Computed values

We ran DFT (r2SCAN) on BiGaRh2S6 (P21/m) and found that its electrons per atom (filled shells, Bi 6s) is 1.9, its band centre from the valence band top (filled shells, Bi 6s) is -10.54 eV, its electrons per atom (filled shells, Bi 6p) is 2.2, its electrons per atom (filled shells, Ga 4s) is 1.0, its band centre from the valence band top (filled shells, Ga 4s) is -7.66 eV and its electrons per atom (filled shells, Ga 4p) is 1.6. When AlCu7La2 (P-4m2, #115) is calculated with DFT (r2SCAN), the electrons per atom (filled shells, La 5d) is 2.4, the band centre from the Fermi level (filled shells, La 5d) is -2.48 eV, the electrons per atom (filled shells, La 4f) is 0.2, the band centre from the Fermi level (filled shells, La 4f) is -1.93 eV, the electrons per atom (filled shells, Cu 3d) is 9.7 and the band centre from the Fermi level (filled shells, Cu 3d) is -3.16 eV.